First-principles data

r2SCAN meta-GGA predicts that AlGaSTe2 in Cc (remark: doubtful: two programs disagree under PBEsol) has a mean nearest-neighbour distance of Ga of 2.230 Å.
DFT (PBEsol) predicts that monoclinic ordered In0.5Al0.25Ga0.25S0.5Te0.25Se0.25 in Pm has a mean nearest-neighbour distance of Ga of 2.325 Å and a mean nearest-neighbour distance of Al of 2.268 Å.
HSE06 hybrid DFT gives monoclinic BGa3InNP4 in Cm a mean nearest-neighbour distance of Ga of 2.234 Å and a mean nearest-neighbour distance of In of 2.239 Å.